Q: What does HSE06 give for the N_O defect (site 4 of 4) in orthorhombic Mg3ZnO4 (space group Pmm2) (1 in 16) (remark: doubtful)?
A: The net magnetic moment of the simulation cell (spin only) is 0.251 Bohr magnetons and the maximum spin magnetic moment on a single atom is 0.086 Bohr magnetons.